Simulation summary

r²SCAN gives interstitial Cr in HfZrO4 in P-1 (an ordered alloy) a distance from the Cr atom to its nearest neighbour, O (charge +5) of 1.74 Å, a distance from the Cr atom to its nearest neighbour, O (charge +4) of 1.81 Å, a distance from the Cr atom to its nearest neighbour, O (charge +3) of 1.91 Å, a distance from the Cr atom to its nearest neighbour, O (charge +2) of 1.93 Å, a distance from the Cr atom to its nearest neighbour, O (charge +1) of 1.96 Å and a distance from the Cr atom to its nearest neighbour, O (charge -3) of 1.97 Å.

HSE predicts that a chromium interstitial in C-type Dy2O3 has a distance from the Cr atom to its nearest neighbour, O (charge +4) of 1.77 Å, a distance from the Cr atom to its nearest neighbour, O (charge +3) of 2.03 Å, a distance from the Cr atom to its nearest neighbour, O (charge +2) of 2.07 Å, a distance from the Cr atom to its nearest neighbour, O (charge +1) of 2.31 Å and a distance from the Cr atom to its nearest neighbour, O (charge 0) of 1.97 Å.